{"formula": "orthorhombic CuSiB₆", "sg": "Cmce", "xc": "r2SCAN", "ΔHf [eV atom⁻¹]": 0.0}
{"formula": "Ti3InGaB4", "sg": "Pmn21", "xc": "PBEsol", "ΔHf [eV atom⁻¹]": -0.8}
{"formula": "orthorhombic AuWSbO₆", "sg": "C222₁", "xc": "r²SCAN+U", "ΔHf [eV atom⁻¹]": -1.5}
{"formula": "orthorhombic Cs₂SnTe₃", "sg": "Cmce", "xc": "r²SCAN+rVV10", "ΔHf [eV atom⁻¹]": -0.9}
{"formula": "NiCuAs2", "sg": "P-3m1", "xc": "r2SCAN", "ΔHf [eV atom⁻¹]": -0.2}
{"formula": "orthorhombic CsCoGaRuO₆", "sg": "C222₁", "xc": "r²SCAN+rVV10", "ΔHf [eV atom⁻¹]": -1.6}
{"formula": "rhombohedral RhPdCu₂ZnAl₃", "sg": "R3m", "xc": "r2SCAN", "ΔHf [eV atom⁻¹]": -0.6}
{"formula": "ScSi", "sg": "Cmcm", "xc": "r2SCAN", "ΔHf [eV atom⁻¹]": -0.8}
{"formula": "TaW4C5", "sg": "P63/mmc", "xc": "r2SCAN", "ΔHf [eV atom⁻¹]": -0.2}
{"formula": "rhombohedral Zr₇SiAs₆", "sg": "R3̄", "xc": "r2SCAN", "ΔHf [eV atom⁻¹]": -1.2}
{"formula": "K8Sr9Sn7HCl38F", "sg": "P1", "xc": "r²SCAN+rVV10", "ΔHf [eV atom⁻¹]": -2.2}
{"formula": "cubic Au₃TaTe₄", "sg": "P4̄3m", "xc": "r²SCAN+rVV10", "ΔHf [eV atom⁻¹]": -0.2}
{"formula": "trigonal ordered Ga₀.₅Al₀.₅N", "sg": "P3m1", "xc": "HSE06", "ΔHf [eV atom⁻¹]": -1.0}
{"formula": "tetragonal Ba₅Sc₂Hf₂O₁₁F₂", "sg": "I4/mmm", "xc": "r2SCAN", "ΔHf [eV atom⁻¹]": -3.7}
{"formula": "orthorhombic SrCdGe", "sg": "Pnma", "xc": "r²SCAN+rVV10", "ΔHf [eV atom⁻¹]": -0.6}
{"formula": "monoclinic Ba₂₀OTe₁₉", "sg": "Cc", "xc": "r²SCAN+rVV10", "ΔHf [eV atom⁻¹]": -2.1}
{"formula": "SnGe9", "sg": "P-1", "xc": "r2SCAN", "ΔHf [eV atom⁻¹]": 0.0}
{"formula": "CsCu3Co4Mn2O12", "sg": "C2/m", "xc": "r²SCAN+U", "ΔHf [eV atom⁻¹]": -1.4}
{"formula": "cubic Ca₃BiI₃", "sg": "I4₁32", "xc": "r²SCAN+rVV10", "ΔHf [eV atom⁻¹]": -1.6}
{"formula": "cubic MgZrN₂", "sg": "Fd3̄m", "xc": "r2SCAN", "ΔHf [eV atom⁻¹]": -1.6}
{"formula": "ZnTiTeO6", "sg": "P312", "xc": "r2SCAN", "ΔHf [eV atom⁻¹]": -1.9}
{"formula": "trigonal AuHf₈C₄SeBr₇", "sg": "P3m1", "xc": "PBEsol", "ΔHf [eV atom⁻¹]": -1.1}
{"formula": "Na4Pt4Al5", "sg": "I4/mmm", "xc": "r2SCAN", "ΔHf [eV atom⁻¹]": -0.3}
{"formula": "orthorhombic SrRh", "sg": "Cmcm", "xc": "r2SCAN", "ΔHf [eV atom⁻¹]": -0.2}